Calculated properties

Hf3S5Te [P31m] by HSE06+D3(BJ) -> calculated smallest direct gap 1.991 eV